Calculated properties

As1 Co1 S4 in C2/m by rVV10 (remark: without LO-TO splitting) -> top optical phonon 355 cm⁻¹
yavapaiite-type BaGeP2O8 by PBEsol -> elastic Debye temperature 483.8 K